{"compound": "Li2MgVF6", "space_group": "R3", "method": "r2SCAN+U", "conduction-band effective mass [mₑ]": 0.62}
{"compound": "Np2O3Cl4", "space_group": "P-1", "method": "r2SCAN+rVV10", "conduction-band effective mass [mₑ]": 4.80}
{"compound": "C6H6N6S", "space_group": "P21/c", "method": "r2SCAN+rVV10", "conduction-band effective mass [mₑ]": 4.70}
{"compound": "C13H17NO3", "space_group": "Cc", "method": "r2SCAN+rVV10", "conduction-band effective mass [mₑ]": 7.10}
{"compound": "AgB12H12", "space_group": "P-1", "method": "r2SCAN+rVV10", "conduction-band effective mass [mₑ]": 2.40}
{"compound": "KBe2PuCl8", "space_group": "R-3", "method": "r2SCAN+rVV10", "conduction-band effective mass [mₑ]": 31.00}
{"compound": "SrCaZnSbAs", "space_group": "Cmc21", "method": "r2SCAN+rVV10", "conduction-band effective mass [mₑ]": 0.29}
{"compound": "C6H16Cl2N2O3", "space_group": "P21", "method": "r2SCAN+rVV10", "conduction-band effective mass [mₑ]": 19.00}
{"compound": "ZnAl2Cl8", "space_group": "C2/m", "method": "r2SCAN+rVV10", "conduction-band effective mass [mₑ]": 0.93}
{"compound": "Ba3Sc2NpO9", "space_group": "P-3m1", "method": "r²SCAN", "conduction-band effective mass [mₑ]": 23.00}
{"compound": "HgB2F6", "space_group": "C2/c", "method": "r2SCAN+rVV10", "conduction-band effective mass [mₑ]": 1.10}
{"compound": "CsAlH2", "space_group": "Cmcm", "method": "r²SCAN", "conduction-band effective mass [mₑ]": 0.32}